Calculations on the Mg(Hf)-Sn(Hf) complex in m-HfO2 (charge -1, spin 1/2, about C1 symmetry, nucleus: O with 2 Hf at 1.98 to 2.01 Å and 1 Mg at 2.13 Å, 2.73 Å from the atom with the most spin) with HSE06 (remark: this charge is never the stable one) yield an isotropic ¹⁷O HFCC of -5.05 MHz, an axial component of the ¹⁷O hyperfine tensor, (A∥ − A_iso)/2 of -5.66 MHz, a CQ(¹⁷O) of 1.23 MHz, an asymmetry of the EFG tensor of 0.16, a spin density integrated over the atom's Voronoi cell of 0.030 electrons and a s-orbital spin population in the atom's PAW sphere of 0.001 electrons.
With r²SCAN on HSE06 geometries, we obtain for the point defect Os(Ti) in antiferrodistortive SrTiO3 (charge 0, spin 1, about C1 symmetry, nucleus: O with 1 Ti at 1.89 Å, 1 Os at 2.00 Å and 3 Sr at 2.74 to 2.80 Å, 2.0 Å from the atom with the most spin) (remark: some of the distortion may be the host's own; in a test radical the isotropic part was over 25% off the all-electron value) an isotropic ¹⁷O HFCC of -2.02 MHz and an axial component of the ¹⁷O hyperfine tensor, (A∥ − A_iso)/2 of -2.39 MHz.
With r²SCAN on HSE06 geometries, we obtain for the Al(Si)-Ga(Si) complex in alpha-quartz SiO2 (P3221, no. 154) (charge -1, spin 1/2, about C1 symmetry, nucleus: O with 1 Al at 1.82 Å and 1 Ga at 1.90 Å, with the most spin) (remark: in a test radical the isotropic part was over 25% off the all-electron value) an isotropic ¹⁷O HFCC of -98.4 MHz and an axial component of the ¹⁷O hyperfine tensor, (A∥ − A_iso)/2 of -127 MHz.
With r²SCAN on HSE06 geometries, we obtain for F on O's site next to Y on Hf's site in HfZrO4 (Pc) (polar orthorhombic phase, Hf and Zr in alternate (001) planes, charge -1, spin 1/2, on the O site with 1 Hf and 2 Zr at a mean 2.11 Å, about C1 symmetry, nucleus: O with 2 Zr at 2.03 to 2.22 Å, 1 Hf at 2.11 Å and 1 Y at 3.00 Å, 2.22 Å from the atom with the most spin) (remark: this charge is never the stable one; in a test radical the isotropic part was over 25% off the all-electron value) an isotropic ¹⁷O HFCC of -8.58 MHz and an axial component of the ¹⁷O hyperfine tensor, (A∥ − A_iso)/2 of -4.12 MHz.
Calculations on Sc on Zr's site next to Ta on Zr's site in monoclinic ZrO2 (P21/c) (charge +1, spin 1/2, about C1 symmetry, nucleus: O with 1 Sc at 2.06 Å and 2 Zr at 2.07 to 2.12 Å, 2.84 Å from the atom with the most spin) with r²SCAN on HSE06 geometries (remark: in a test radical the isotropic part was over 25% off the all-electron value) yield an isotropic ¹⁷O HFCC of -10.2 MHz and an axial component of the ¹⁷O hyperfine tensor, (A∥ − A_iso)/2 of -10.2 MHz.
Calculations on the S(O)-Zn(Ga) complex in monoclinic Ga2O3 (charge 0, spin 1/2, on the Ga site with 4 O at a mean 1.84 Å and the O site with 3 Ga at a mean 1.91 Å, about Cs symmetry, nucleus: O with 4 Ga at 1.88 to 2.10 Å, 2.96 Å from the atom with the most spin, mean of 2 alike) with PBEsol on HSE06 geometries (remark: this charge is never the stable one) yield an isotropic ¹⁷O HFCC of -2.87 MHz, an axial component of the ¹⁷O hyperfine tensor, (A∥ − A_iso)/2 of -4.15 MHz, a CQ(¹⁷O) of -2.56 MHz and a spin density integrated over the atom's Voronoi cell of 0.025 electrons.
Calculations on the point defect Ir(Ti) in rutile (TiO2) (charge +1, spin 1, about D2h symmetry, nucleus: O with 3 Ti at 1.94 to 1.98 Å, 3.56 Å from the atom with the most spin, mean of 4 alike) with r²SCAN on HSE06 geometries (remark: in a test radical the isotropic part was over 25% off the all-electron value) yield an isotropic ¹⁷O HFCC of -1.14 MHz and an axial component of the ¹⁷O hyperfine tensor, (A∥ − A_iso)/2 of -0.40 MHz.
With HSE06, we obtain for the N(O)-N(O) complex in θ-Al2O3 (C2/m, no. 12) (charge -1, spin 1/2, on the O site with 3 Al at a mean 1.79 Å and the O site with 3 Al at a mean 1.79 Å, about C2h symmetry, nucleus: O with 3 Al at 1.78 to 1.87 Å, 2.92 Å from the atom with the most spin, mean of 4 alike) (remark: this charge is never the stable one) an isotropic ¹⁷O HFCC of -2.14 MHz, an axial component of the ¹⁷O hyperfine tensor, (A∥ − A_iso)/2 of -1.14 MHz, a CQ(¹⁷O) of 3.00 MHz, an asymmetry of the EFG tensor of 0.14, a spin density integrated over the atom's Voronoi cell of 0.006 electrons and an integrated p spin density inside the atomic PAW sphere of 0.004 electrons.
With HSE06, we obtain for the F(O)-Si(Hf) complex in zircon-type HfSiO4 (charge 0, spin 1/2, about C1 symmetry, nucleus: O with 2 Si at 1.66 to 1.70 Å and 1 Hf at 2.30 Å, 1.7 Å from the atom with the most spin) an isotropic ¹⁷O HFCC of -55.8 MHz, an axial component of the ¹⁷O hyperfine tensor, (A∥ − A_iso)/2 of -7.30 MHz, a CQ(¹⁷O) of -4.99 MHz, an asymmetry of the EFG tensor of 0.65, a spin density integrated over the atom's Voronoi cell of 0.043 electrons and a s-orbital spin population in the atom's PAW sphere of 0.006 electrons.
Calculations on the point defect Os(Ge) in rutile GeO2 (charge +1, spin 3/2, about D2h symmetry, nucleus: O with 2 Ge at 1.89 Å and 1 Os at 1.94 Å, 1.94 Å from the atom with the most spin, mean of 2 alike) with HSE06 (remark: the ground state is unsure) yield an isotropic ¹⁷O HFCC of -0.58 MHz, an axial component of the ¹⁷O hyperfine tensor, (A∥ − A_iso)/2 of -3.90 MHz, a CQ(¹⁷O) of 7.19 MHz, an asymmetry of the EFG tensor of 0.24, a spin density integrated over the atom's Voronoi cell of 0.102 electrons and a s-orbital spin population in the atom's PAW sphere of 0.001 electrons.
With PBEsol on HSE06 geometries, we obtain for the C(N)-O(N) complex in h-BN (P63/mmc, no. 194) (at the measured lattice, charge +1, spin 1/2, about Cs symmetry, nucleus: O with 3 B at 1.47 to 1.50 Å, part of the defect, 2.54 Å from the atom with the most spin) an isotropic ¹⁷O HFCC of 1.00 MHz, an axial component of the ¹⁷O hyperfine tensor, (A∥ − A_iso)/2 of -1.12 MHz, a CQ(¹⁷O) of 4.70 MHz and a spin density integrated over the atom's Voronoi cell of 0.007 electrons.
With DD-PBE0 on HSE06 geometries, we obtain for Sc on Mg's site next to Ti on Mg's site in MgO (Fm-3m) (charge 0, spin 3/2, about C2v symmetry, nucleus: O with 5 Mg at 2.09 to 2.14 Å and 1 Sc at 2.13 Å, 3.55 Å from the atom with the most spin, mean of 2 alike) an isotropic ¹⁷O HFCC of -0.66 MHz, an axial component of the ¹⁷O hyperfine tensor, (A∥ − A_iso)/2 of -0.46 MHz, a CQ(¹⁷O) of 0.54 MHz and a spin density integrated over the atom's Voronoi cell of 0.012 electrons.